compound & space group & method & result & experimental value \\
\hline
Ba2BiI & R-3m & r²SCAN+rVV10 & magnetic moment per atom 0.0 μ_B/atom & - \\
Mg2NbN3 & Cmc2_1 & DD-r²SCANH with spin-orbit coupling & calculated bandgap 4.4 eV & - \\
ScInSe2 & R-3m & DD-r²SCANH with spin-orbit coupling & calculated bandgap 0.7 eV & - \\
Cs2TiCl6 & Fm-3m & r²SCAN+rVV10 & formation enthalpy -2.2 eV atom⁻¹ & formation enthalpy = -1797 kJ/mol \\